First-principles data

## Ag2HfF6 (P-62m), O_F, 3f position, fractional coordinates 0.23, 0, 0, optimal growth conditions for forming this defect
r²SCAN with HSE06 band edges results
remark: further charges may be stable
formation energy (E_F = E_g/2): 1.69 eV

## rutile MgF2 (P4_2/mnm), F_i, under the most favorable growth conditions for the defect
r²SCAN with HSE06 band edges results
formation energy (E_F = E_g/2): 0.96 eV

## double perovskite Sr2InNbO6 (P2_1/c), Ti_Nb, under the most favorable growth conditions for the defect
r²SCAN with HSE06 band edges results
remark: further charges may be stable
formation energy (E_F = E_g/2): 0.02 eV

## Ca6HfO8 (Fm-3m), Nb on Hf's site, in the growth that favours it most
r²SCAN with HSE06 band edges results
formation energy (E_F = E_g/2): -1.04 eV

## CdO (Fm-3m), Mg on Cd's site, in the growth that favours it most
r²SCAN with HSE06 band edges results
formation energy (E_F = E_g/2): 0.53 eV

## MgSb2O4 (P4_2/mbc), Ni_Mg, under the most favorable growth conditions for the defect
r²SCAN with HSE06 band edges results
formation energy (E_F = E_g/2): 0.00 eV

## KScO2 (R-3m), Mg_Sc, under the most favorable growth conditions for the defect
r²SCAN with HSE06 band edges results
remark: further charges may be stable
formation energy (E_F = E_g/2): -0.39 eV

## molybdenite (MoS2) (P6_3/mmc), Ge_Mo, under the most favorable growth conditions for the defect
r²SCAN+rVV10 with HSE06 band edges results
formation energy (E_F = E_g/2): 3.24 eV